Simulation summary

| formula | case | theory | shortest H_ads–Cu_surf bond distance [Å] | largest change in d(Pt–C) from the free to the adsorbed molecule [Å] | largest change in d(C–H) from the free to the adsorbed molecule [Å] |
|---|---|---|---|---|---|
| (1,5-cyclooctadiene)dimethylplatinum adsorbed on bare Cu(111) | associative (non-dissociative) adsorption at 1.14 nm⁻² | r2SCAN+rVV10 | 2.13 | 0.056 | 0.012 |